Calculated properties

When FMoO4Sm (P21/c) is calculated with HSE06 hybrid DFT (remark: 4f levels left out), the calculated least direct gap is 5.44 eV and the calculated band gap with spin-orbit coupling is 5.32 eV.

We ran r2SCAN+rVV10 on Ge3Te4 (Fd-3m) and found that its shear modulus is 11 GPa and its Young's modulus is 30 GPa.

We ran HSE06, with r2SCAN's spin-orbit correction on Cd2Se3Zn (Imm2) and found that its calculated band gap in the photodiode is 1.61 eV.

We ran r2SCAN, from the optical spectrum on Fe3GeZr2 (P63/mmc) and found that its plasma energy of the free electrons is 2.71 eV.